MgIn2S4 (magnesium thioindate) (P-3m1) was studied in HSE06 hybrid DFT, where its calculated least direct gap equals 2.03 eV.
Within r2SCAN meta-GGA, Ca5H12Os2 (Cm) is found to have a volume of 12 Å³ per atom.
Within r2SCAN+rVV10, AlLuSe3 (Cmc2_1) is found to have a magnetic moment of 0.0 μB per atom.
Within r2SCAN meta-GGA, BaSi (barium monosilicide) (Cmcm) is found to have a density of 4.34 g/cm³, an energy above competing phases of -30 meV/atom, a cohesive energy of 3.88 eV/atom and a states at Fermi level of 0.24 per eV per atom. In experiments on it, the density is 4.433 g/cm³ (X-ray).
Within r2SCAN meta-GGA, C3Li3Nb2Sc2 (P-3m1) is found to have a volume of 16 Å³ per atom.
CsLi2Mn3Sn3 (Cmmm) was studied in r2SCAN meta-GGA, where its largest atomic moment equals 4.32 μB, its magnetisation equals 0.17 T, its size of the spin polarisation at Fermi level equals 8 % and its lead of parallel spins over the best other order equals -71.3 meV per magnetic atom.
Within r2SCAN+rVV10, KMgInSb2 (I-4m2) is found to have a formation energy of -0.5 eV per atom.
Cs2PdCl4 (caesium tetrachloropalladate(II)) (Cmce) was studied in r2SCAN+rVV10, where its formation energy equals -1.7 eV per atom.
Within HSE06 hybrid DFT, Cl11Hg5K (C2/m) is found to have a calculated least direct gap of 4.23 eV.
Li5Sn (Cmcm) was studied in r2SCAN meta-GGA, where its volume equals 18 Å³ per atom.
Within r2SCAN meta-GGA, Cs2TiO3 (cesium metatitanate) (Cmcm) is found to have a magnetic moment of 0.0 μB per atom.
Within HSE06 hybrid DFT, CdMg2P2 (P-3m1) is found to have a calculated least direct gap of 1.72 eV.
Within r2SCAN+D4, Cl5H9Si4 (P1) is found to have a formation energy of -0.4 eV per atom.
Within r2SCAN meta-GGA, MnCoB (P4/mbm) is found to have a density of 7.33 g/cm³, a cohesive energy of 4.97 eV/atom and a states at Fermi level of 0.38 per eV per atom.
Within r2SCAN meta-GGA, Cs2Fe3As4 (Ibam) is found to have a magnetic moment of 0.0 μB per atom.
Within r2SCAN0, B2F7Rb (C2) is found to have a calculated band gap of 11.8 eV.
Within r2SCAN+rVV10, MgSiF6·2H2O (P-1) is found to have a density of 2.67 g/cm³, an energy above competing phases of 1 meV/atom and a cohesive energy of 4.48 eV/atom.
PdPt2Cl6 (P-1) was studied in HSE06 hybrid DFT, where its calculated band gap equals 1.8 eV.
Within r2SCAN meta-GGA, B6GdNbZr (P6_3/mmc) is found to have a density of 7.14 g/cm³, a cohesive energy of 6.72 eV/atom and a states at Fermi level of 0.10 per eV per atom.
Within r2SCAN meta-GGA, Mg2Ti2NbN5 (P63mc) is found to have a volume of 10 Å³ per atom.
Within r2SCAN+U, MnO6U2 (Immm) is found to have a magnetic moment of 0.0 μB per atom.
LaZn3N3 (P63/m) was studied in HSE06 hybrid DFT, where its calculated least direct gap equals 1.73 eV and its density equals 6.02 g/cm³.
Na2Mg3C6Cl8 (C2/m) was studied in r2SCAN+rVV10, where its volume equals 18 Å³ per atom.
CsCu3S4Ti (C222) was studied in r2SCAN+rVV10, where its magnetic moment equals 0.0 μB per atom.